Computed values

Within TASK, interstitial H near the SiO₂/Si(111) interface (9.0 Å from interface 2 into the Si, q = +1: bonded to 2 Si, q = -1: bonded to 1 Si) (remark: one site in one model; a metastable level in HSE06; the same calculation in HSE06 missed its lab check) is found to have a (+1/0) charge transition level above the Si VBM of 0.69 eV and a (0/-1) charge transition level above the Si VBM of 0.62 eV.
a Si vacancy near the Si₃N₄/Si(001) interface (distance from interface 1 into the Si: 1.2 Å) was studied in r2SCAN (remark: one site in one model; one charge is only metastable; includes a wider rearrangement of the stack; the carrier is trapped on other atoms nearby; the same calculation in HSE06 missed its lab check), where its (-1/-2) charge transition level above the Si VBM equals 0.81 eV.
Within TASK, a near-interface Si vacancy, HfO₂/SiO₂ on (001) Si (4-fold Si-coordinated site in Si, 3.0 Å away from interface 1, where the upper Si(001) face meets SiO₂) (remark: one site in one model; one charge is only metastable; a nearby site is lower; a lower state of another sort isn't counted; not converged with the cell's size; the same calculation in HSE06 missed its lab check) is found to have a (+1/0) charge transition level above the Si VBM of -0.15 eV.